## Sn7SSe5Te (R3m, rhombohedral)
DFT (PBEsol) results
formation energy per atom: -0.4 eV/atom

## Pt2NiAgAl6 (P3m1)
optPBE-vdW results
formation energy per atom: -0.7 eV/atom

## Cd6Au (R-3)
SevenNet-l3i5 (machine-learned potential) results
formation energy per atom: -0.1 eV/atom

## C20F18N4 (P-1, triclinic)
r2SCAN+D3(BJ) results
formation energy per atom: -0.8 eV/atom

## Sc4Bi3Se (Cmmm, orthorhombic), Immm ordering, 42% unlike pairs
r2SCAN meta-GGA results
formation energy per atom: -1.1 eV/atom

## Ag2LiSbS4 (I-42m)
PET-OMAD-S+D3(BJ) (machine-learned potential) results
formation energy per atom: -0.4 eV/atom

## Be2CuScTe4 (Aem2, orthorhombic)
r2SCAN meta-GGA results
formation energy per atom: -0.6 eV/atom

## Sr2Fe3O3S2 (Pbam)
r2SCAN meta-GGA results
remark: doubtful: it includes the strain energy of another functional's geometry
formation energy per atom: -1.8 eV/atom

## Cd3PbS4 (Pm-3m, cubic)
DFT (PBEsol) results
formation energy per atom: -0.5 eV/atom

## LuNi5 (P6/mmm)
DFT (PBEsol) results
formation energy per atom: -0.3 eV/atom

## Mg2Mn2S3Se (C2/m)
DFT (PBEsol) results
formation energy per atom: -0.9 eV/atom

## Cr2ZnN (P6_3/mmc, hexagonal)
r2SCAN meta-GGA results
formation energy per atom: -0.1 eV/atom